Simulation summary

Crystal	Space group	System	Method	Remark	Result
monoclinic HfTiSe3Te	P2_1/m, no. 11	vanadium at the titanium position, 1/4 substitution	rVV10	-	spin polarization around the Fermi energy 34.57 %; total spin moment per cell 1.514 Bohr magnetons; maximum local spin moment 1.474 Bohr magnetons
monoclinic PtPdF5	C2/c, no. 15	point defect Ir_Pt, 1/4 substitution	r2SCAN+rVV10	-	spin polarization around the Fermi energy -12.81 %; maximum local spin moment 1.089 Bohr magnetons
tetragonal La3Cu2BiO8	P4mm, no. 99	point defect Co_Cu (site 1 of 2), 1/4 substitution	GGA-PBEsol	doubtful	spin polarization around the Fermi energy -55.09 %; total spin moment per cell 2.599 Bohr magnetons
Heusler MnRu2Ga	Fm-3m	(110) surface, 4.2 Å film	GGA-PBEsol	not the ground state	spin polarization around the Fermi energy 20.73 %; maximum local spin moment 2.931 Bohr magnetons
rhombohedral Fe2CoNi2(10-11) surface	R-3m, no. 166	8.5-Å-thick slab	GGA-PBEsol	-	spin polarization around the Fermi energy -62.26 %; maximum local spin moment 2.843 Bohr magnetons
orthorhombic VSnS4(110) surface	Imma, no. 74	7.4-Å-thick slab	DFT-LDA	doubtful	spin polarization around the Fermi energy 52.18 %
double perovskite Ba2TmNbO6	-	point defect Cs_Ba, 1/8 substitution	HSE06 hybrid DFT	-	spin polarization around the Fermi energy -100 %; total spin moment per cell 9 Bohr magnetons; maximum local spin moment 2.155 Bohr magnetons
tetragonal Ce2Pd2In	P4/mbm, no. 127	-	r2SCAN meta-GGA	doubtful	spin polarization around the Fermi energy 59.76 %